{"formula": "kesterite-type Cu2ZnSnS4", "xc": "DFT (PBEsol)", "lattice constant a [Å]": 5.375, "lattice constant c [Å]": 10.758, "measured": "a = 5.434, c = 10.868 Å (kesterite, powder, X-ray diffraction)"}
{"formula": "trigonal Li2ZrF6", "sg": "P-31m, no. 162", "xc": "r2SCAN+rVV10", "remark": "the highest of several in any direction", "LO phonon at Γ [cm⁻¹]": 643}
{"formula": "LBO (LiB3O5)", "xc": "DFT (r2SCAN)", "cohesive energy [eV per atom]": 6.40}
{"formula": "NaLiHSiB3O8", "sg": "P21/c", "xc": "hybrid DFT (HSE06)", "elastic constant C33 [GPa]": 128, "elastic constant C44 [GPa]": 32.1, "elastic constant C66 [GPa]": 29.0}